Simulation summary

Within DD-r2SCAN, Ru on Hf's site in monoclinic HfO2 [P21/c] (net spin 2 μB at charge 0 and 1 μB at charge -1) (remark: the host also self-traps holes; such barriers missed their lab check, and real ones can be far lower) is found to have a Marcus barrier for hole capture in charge state -1 of 1.49 eV.
Au_i in c-elemental silicon (net spin 0 μB at charge +1 and 1 μB at charge 0) was studied in HISS (remark: one charge is never the lowest (negative U); other motions may carry the capture; one vibration describes it poorly; from an extrapolated curve; such barriers missed their lab check, and real ones can be far lower), where its Marcus barrier for hole capture in charge state 0 equals 1.86 eV.